DFT results

| Formula | Space group | System | Method | Result |
|---|---|---|---|---|
| SrZrN2 | R-3m, no. 166 | +1.2% biaxial strain in the (0001) plane | r2SCAN meta-GGA | strain energy E_s 4.687 meV per atom; mean in-plane stress σ_∥ (positive = tensile) 4.380 GPa |
| TiSi3C4 | Amm2 | +2% biaxial strain in the (001) plane, other dimensions held | PET-OMat-S (machine-learned potential) | strain energy E_s 11.64 meV per atom; mean in-plane stress σ_∥ (positive = tensile) 7.987 GPa |
| Cu2ZnGeTe4 | I-4 | +0.5% biaxial strain in the (110) plane | DFT (PBEsol) | strain energy E_s 0.403 meV per atom; mean in-plane stress σ_∥ (positive = tensile) 0.492 GPa |
| Cs2HfBr5I | I4mm, no. 107 | +2% uniaxial strain along [110], other dimensions held | r2SCAN meta-GGA | strain energy E_s 0.765 meV per atom; uniaxial stress σ (positive in tension) 0.312 GPa |
| MgCdZnO3 | P-3m1, no. 164 | -1% uniaxial strain along [0001] | r²SCAN-L | strain energy E_s 0.744 meV per atom; uniaxial stress σ (positive in tension) -2.322 GPa |
| Y2ZrP3 | I4/mmm, no. 139 | -1% biaxial strain in the (001) plane | PET-OMat-S (machine-learned potential) | strain energy E_s 3.448 meV per atom; mean in-plane stress σ_∥ (positive = tensile) -2.672 GPa |
| chalcopyrite CuGaTe2 | - | +3% uniaxial strain along [110], other dimensions held | DFT (PBEsol) | strain energy E_s 7.034 meV per atom; uniaxial stress σ (positive in tension) 2.731 GPa |
| beta-cristobalite SiO2 | I-42d, no. 122 | +2% uniaxial strain along [110] | r2SCAN meta-GGA | strain energy E_s 0.573 meV per atom; uniaxial stress σ (positive in tension) 1.021 GPa |
| SrHOI | P63mc, no. 186 | -3% biaxial strain in the (0001) plane, other dimensions held | MACE-MPA-0 (machine-learned potential) | strain energy E_s 11.72 meV per atom; mean in-plane stress σ_∥ (positive = tensile) -2.849 GPa |
| Ga2PSb | P3m1, no. 156 | +1% uniaxial strain along [1-100], other dimensions held | PET-OMat-S (machine-learned potential) | strain energy E_s 0.776 meV per atom; uniaxial stress σ (positive in tension) 0.973 GPa |
| CaO2 | C2/c | -4.5% biaxial strain in the (001) plane, other dimensions held | r2SCAN meta-GGA | strain energy E_s 45.91 meV per atom; mean in-plane stress σ_∥ (positive = tensile) -13.94 GPa |
| CaSnS2 | P4/mmm, no. 123 | +3% biaxial strain in the (001) plane | DFT-LDA | strain energy E_s 19.38 meV per atom; mean in-plane stress σ_∥ (positive = tensile) 4.235 GPa |